Calculated properties

Compound, Symmetry, System, Theory, Remark, Conduction-band effective mass [m_0], measured
tetragonal PbZrO2Se, #123, at p = 6 GPa, DFT-r2SCAN, -, 0.14, -
Rb4P3Br3, Cm, -, DFT-PBE, doubtful, 1.39, -
rhombohedral Ga3Al2N5, #160, under biaxial strain of +0.75% in the (0001) plane, r2SCAN+rVV10, -, 0.22, -
Ag2LiScCl6, Fm-3m, at 1.5 GPa, DFT-r2SCAN, -, 0.38, -
tetragonal Ga2AlSbAs2, #119, -, DFT-PBEsol, doubtful: the gap is so narrow that the bands may be inverted, 0.03, -
cubic CdZnIn4O8, #216, -, DFT-PBE, -, 0.18, -
rhombohedral octalithium stannate, #148, under biaxial strain of +1% in the (10-10) plane, DFT-PBEsol, -, 0.59, -
monoclinic Ge4SSe2Te, #6, "+2% biaxial strain in (001), no Poisson relaxation", r2SCAN+rVV10, -, 0.23, -
pyrite-type tin dioxide, -, -, DFT-PBE, -, 0.11, SnO2 (P42/mnm): electron mass 0.3 m_e (density-of-states)
tetragonal Sr2GaSbO6, #127, -, vdW-DF-cx, -, 0.27, -
rhombohedral AlBN2, #160, under biaxial strain of -1% in the (0001) plane, DFT-r2SCAN, -, 0.42, -
LaSO, Cmce, -0.75% uniaxial strain along [100], DFT-PBEsol, -, 0.63, -
monoclinic Ga3AlO6, #8, under biaxial strain of -0.5% in the (001) plane, DFT-PBEsol, -, 0.27, -
monoclinic cadmium pyrophosphate, #12, at p = 3 GPa, DFT-PBE, -, 0.41, -
wurtzite magnesium telluride, #186, under biaxial strain of -1.5% in the (10-10) plane, DFT-PBE, -, 0.17, -
rhombohedral TiZrO4, #166, at p = 6 GPa, DFT-PBE, -, 0.96, -
monoclinic In2AsAlN4, #6, -, DFT-PBE, doubtful: the gap is so narrow that the bands may be inverted, 0.33, -
orthorhombic AlB3N4, #44, at p = 2 GPa, PBE+D3(BJ), -, 0.56, -
trigonal InScN2, #156, -, DFT-r2SCAN, -, 0.22, -
PbSnZr2O6, P4/mmm, -, revPBE, doubtful, 0.28, -
trigonal PbCdSSe, #156, -1% uniaxial deformation along [11-20], DFT-PBEsol, doubtful, 0.27, -
tetragonal CdZn3S2Te2, #115, "+1.6% biaxial strain in (001), no Poisson relaxation", DFT-PBE, -, 0.08, -
cubic strontium hafnate, #221, -, DFT-PBE, -, 0.49, -
BaSrTi2O6, I4mm, +2% uniaxial strain along [100], DFT-PBE, -, 0.57, -